Simulation summary

## RuCu<sub>3</sub> [#221]
SevenNet-0 (machine-learned potential) results
volume: 12.6 Å³/atom

## In<sub>3</sub>BP<sub>3</sub>As [#8]
DFT-r2SCAN results
density: 4.866 g/cm³
mean distance to the nearest neighbour: 2.299 Å
lattice constant a: 13.13 Å
lattice constant b: 3.956 Å
lattice constant c: 6.953 Å
β of the conventional cell: 98.73 °

## CoNiCu<sub>4</sub> [#123]
PBEsol+SOC results
density of states within about 0.2 eV of the Fermi level: 0.771 states/eV per atom
largest spin moment on one atom: 1.641 μB
largest orbital moment on one atom, in size: 0.098 μB

## Na<sub>2</sub>AsH [#107]
PET-OMAD-S (machine-learned potential) results
elastic constant C44: 5.34 GPa
Poisson's ratio (Hill average): 0.289
longitudinal speed of sound in a polycrystal: 3.704 km/s
transverse speed of sound in a polycrystal: 2.016 km/s
elastic Debye temperature: 240.7 K

## SrCrF<sub>6</sub> [#149]
DFT-HSE06 results
formation energy: -3.20 eV/atom

## Mg<sub>6</sub>Hf<sub>2</sub>ZrIn<sub>3</sub> [#12]
DFT-r2SCAN results
calculated band gap: 0.00 eV

## Pb<sub>3</sub>S<sub>2</sub>I<sub>2</sub> [#12]
DFT-HSE06 results
volume: 36.1 Å³/atom

## MgZn<sub>5</sub>S<sub>4</sub>Te<sub>2</sub> [#8]
AM05 results
volume: 23.3 Å³/atom

## ordered SrMgSi<sub>0.75</sub>Ge<sub>0.25</sub> [#6]
DFT-r2SCAN results
remark: doubtful: the gap is so narrow that the bands may be inverted
electron effective mass: 0.31 m_e

## Sr<sub>2</sub>IrZn [#160]
DFT-PBEsol results
lowest optical phonon at the zone centre (negative if imaginary): 80.70 cm⁻¹
resistivity from phonons at 300 K (in the basal plane): 25.23 μΩ cm
resistivity from phonons at 300 K (along c): 24.72 μΩ cm
electron-phonon coupling constant λ: 0.308
electrons' mean free path at 300 K: 8.179 nm

## SrSnNb<sub>2</sub>O<sub>8</sub> [#12]
DFT-r2SCAN results
volume: 16.3 Å³/atom

## Si<sub>7</sub>C [#115], (110) in-plane biaxial strain of -2.4%, no out-of-plane cell relaxation
PET-OMAD-S (machine-learned potential) results
energy relative to the unstrained cell: 15.37 meV/atom
mean in-plane stress, positive in tension: -6.313 GPa

## RbLi2P [R-3m, #166]
DFT-HSE06 results
calculated band gap: 1.27 eV

## Pb<sub>6</sub>Se<sub>3</sub>S<sub>2</sub> [#12]
r2SCAN+SOC results
volume: 29.3 Å³/atom

## Zn3CdBi2P2N8 [P1]
vdW-DF-cx results
remark: doubtful: it includes the strain energy of another functional's geometry
formation energy: -0.25 eV/atom

## AgZnInTe2Se [P1]
DFT (LDA) results
remark: doubtful: it includes the strain energy of another functional's geometry
formation energy: -0.29 eV/atom

## KNa<sub>2</sub>H<sub>3</sub> [#71]
TASK results
calculated band gap: 5.48 eV

## Ag<sub>2</sub>CdGeS<sub>2</sub>Se<sub>2</sub> [#42]
MVS results
electron effective mass: 0.18 m_e

## NiTeO [#129]
PBEsol+U+SOC results
remark: doubtful: a missing or small moment may come from starting with too little spin, or none
density of states within about 0.4 eV of the Fermi level: 0.623 states/eV per atom

## Cu<sub>2</sub>SnS<sub>3</sub> [#44], biaxially strained by -1% in the (001) plane
MACE-MPA-0 (machine-learned potential) results
energy relative to the unstrained cell: 0.788 meV/atom
mean in-plane stress, positive in tension: -0.629 GPa

## Ti<sub>2</sub>Ni<sub>2</sub>Ga [#65]
DFT-HSE06 results
calculated band gap: 0.00 eV

## c-BN, [111] axis strained uniaxially by +2.4%
DFT (LDA) results
energy relative to the unstrained cell: 10.07 meV/atom
uniaxial stress, positive in tension: 22.85 GPa

## ZnSnSb<sub>2</sub> [#122]
PBEsol+D3 results
volume: 31.0 Å³/atom

## Pt<sub>2</sub>NiGa [#123], +2.25% [001]/[100] shear strain
DFT-HSE06 results
remark: doubtful: the cells may be in different spin or electronic states, so their differences needn't come from the stated change
density of states within about 0.2 eV of the Fermi level: 0.248 states/eV per atom
spin polarisation near the Fermi level: -31.67 %
largest spin moment on one atom: 0.970 μB
energy relative to the unstrained cell: -23.46 meV/atom